[r2SCAN+rVV10 shifted to the HSE06 gap] trigonal TlScGeCl6 (P312): onset of direct absorption at 1 per μm = 4.21 eV, calculated onset above band gap = 0.15 eV, onset of direct absorption at 10 per μm = 4.24 eV, direct absorption at 589 nm = 0.00 per μm, efficiency of an ideal solar cell 0.5 μm thick by direct absorption = 0.0 %
[r²SCAN] cubic Mg3HgS4 (P-43m): bulk over shear modulus = 3.07, longitudinal sound speed = 4.89 km/s, transverse sound speed = 2.33 km/s, mean sound speed = 2.62 km/s, Debye temperature = 273 K, minimum lattice thermal conductivity = 0.65 W/(m K)
[r²SCAN] RuIn4 (Im-3m): mean Bader charge (Ru) = -0.73 e, mean Bader charge (In) = 0.18 e
[r²SCAN] hexagonal Y3NiZn3Ge2 (P-62m): mean Bader basin volume (Y) = 15.7 Å³, mean Bader basin volume (Ni) = 18.5 Å³, mean Bader basin volume (Zn) = 17.3 Å³, mean Bader basin volume (Ge) = 26.3 Å³
[r²SCAN] rhombohedral Ca2Mg2Pd15 (R-3m): reflectance (450 nm) = 51 %, reflectance (550 nm) = 58 %, reflectance (633 nm) = 62 %, reflectance (650 nm) = 62 %
[r²SCAN] orthorhombic Cr3GeC (Cmcm): electrons per atom (filled shells, Cr 3d) = 5.1, band centre from the Fermi level (filled shells, Cr 3d) = -2.51 eV, electrons per atom (filled shells, Ge 4s) = 1.3, band centre from the Fermi level (filled shells, Ge 4s) = -9.66 eV, electrons per atom (filled shells, Ge 4p) = 3.0, band centre from the Fermi level (filled shells, Ge 4p) = -3.97 eV
[r2SCAN+rVV10] trigonal WMoSeS3 (P3m1): mean Bader basin volume (W) = 13.3 Å³, mean Bader basin volume (Mo) = 12.5 Å³, mean Bader basin volume (Se) = 22.8 Å³, mean Bader basin volume (S) = 21.2 Å³
[r2SCAN+rVV10] trigonal NaInThBr6 (P-31c): field gradient Vzz (Na) = 0.029 ×10²¹ V/m², field gradient's asymmetry (Na) = 0.00, quadrupole coupling size (Na) = 0.072 MHz, highest NQR line (Na) = 0.036 MHz, field gradient Vzz (In) = 0.55 ×10²¹ V/m², field gradient's asymmetry (In) = 0.00
[r²SCAN] tetragonal Sc2Pd2Au (P4/mbm): mean Bader charge (Sc) = 1.65 e, mean Bader charge (Pd) = -1.20 e, mean Bader charge (Au) = -0.91 e
[r²SCAN] NbSiP (I4/mmm): volume = 15.9 Å³ per atom
[r2SCAN+rVV10] monoclinic Zr2Te3 (C2/c): states at the Fermi level = 0.55 per eV per atom
[r²SCAN] hexagonal Li3As (P63/mmc): electron mass (in the ab plane) = 0.36 m_e, electron mass (along c) = 0.24 m_e
[r²SCAN] monoclinic CaBi2Ta2O9 (C2/m): bulk modulus = 84 GPa
[r2SCAN+rVV10] YAgS2 (R-3m): distance to the next valence band = 0.00 eV
[r2SCAN+U] monoclinic V2O4F (Cc): field gradient Vzz (F) = 9.10 ×10²¹ V/m², field gradient's asymmetry (F) = 0.41
[r²SCAN] orthorhombic CaIrZn4 (Pmma): elastic constant (C44) = 31.1 GPa, elastic constant (C55) = 31.6 GPa, elastic constant (C66) = 44.0 GPa